Crystal	Case	Theory	Remark	Result
substitutional Se at one S site next to a vacant S site in the same S plane of freestanding single-layer 2H-WS2	-	rev-vdW-DF2	not checked against measurements	ΔHf for q = 0 with solid Se and α-S as reservoirs 3.43 eV
a-InGaO (In:Ga = 1:1)	O atom (of a hydroxyl; neighbours Ga at 1.87 Å (which has 4 O), In at 2.16 Å (5 O); H at 0.996 Å; 1.0 Å from the defect) at interstitial H (charge +1; as a hydroxyl; nearest metals Ga at 2.3 Å, Ga at 2.5 Å, In at 2.7 Å, In at 2.8 Å and Ga at 3.3 Å), 1 eV broadening applied, energy calibrant: measured ZnO peak	r2SCAN with a full core hole	not checked against measurements; a learned potential made the glass; includes a lasting rearrangement of the glass	σ_peak (O K-edge absorption, 1st of 2 peaks) 1.27 Mb; O K-edge XAS peak cross-section (peak 2 of 2) 0.39 Mb
the gas-phase protolysis Hf(OH)Cl3 + H2O → Hf(OH)2Cl2 + HCl	-	PBE0-D3(BJ)//ωB97X-D3(BJ)	the same calculation in ωB97M-V missed its lab check on activation energies; the saddle lies below the separated products	298 K activation enthalpy for the singlet channel measured from the separated-reactant asymptote 14.6 kJ mol⁻¹
C2H5* → CH3* + CH2* on the Al/Cu-terminated η2-CuAl(001) surface, indexed with b < c < a	-	harmonic transition-state theory on optB88-vdW//rev-vdW-DF2	the same calculation in rev-vdW-DF2 missed its lab check on barriers	log10(k1/s⁻¹), forward step, T = 200 °C -11.4; log10(k1/s⁻¹), forward step, T = 300 °C -7.2; log10(k1/s⁻¹), forward step, T = 400 °C -4.2; log10 of the reverse reaction rate per site in s⁻¹ at unit coverages and 300 °C -8.8
tetragonal perovskite BaTiO3	Ba-site Mn, chemical potentials referenced to the elemental phases	r2SCAN with HSE06 band edges	the perfect host is probably unstable at 0 K; not checked against measurements	ΔHf (EF = E_VBM + Eg/2) 3.11 eV; ground-state defect charge for EF − EV = Eg/2 1 e
an extra La atom in amorphous Na2Si2O5	charge +3, mean over cells	DFT (r2SCAN)	a learned potential made the glass	Bader charge of La in the initial state of the migration 2.24 e; total magnetisation at the starting point of the migration path 0.0 μB; dNN(La) in the initial state of migration 2.37 Å; strain energy of the glass in the initial state of migration 6.43 eV
amorphous InGaZnO4 with 6.9 OH per nm²	band of the bend of OH bonded to Ga and In (one mode per cell) at the reacting site after the step O-H* + O-SiH2(NHtBu)* → (O)2SiH2* + tBuNH2 (earlier: SiH2(NHtBu)2 binds at O-H and loses NHtBu as tBuNH2), 1.2 nm² cell	DFT (PBEsol)	not checked against measurements; one small patch, and a learned potential made the glass; the product may have lower forms	per-cell infrared absorption intensity for light polarized normal to the surface 63 km/mol
a-GaZnO (Ga:Zn = 1:5)	Zn atom (bonded to 4 O at 1.98 to 2.04 Å) (the higher in coupling of 2 such), quenched sample no. 6, free of defects	DFT (r2SCAN)	such values missed their lab check; a learned potential made the glass	⁶⁷Zn C_Q 36.6 MHz; η (EFG) 0.18